DFT results

## Ga₂Co₂RhIrHf₂ (P-4m2, No. 115)
PET-OMat-S (machine-learned potential) results
formation energy referenced to the F-43m phases of HfRhCoGa and HfIrCoGa: -0.728 meV/atom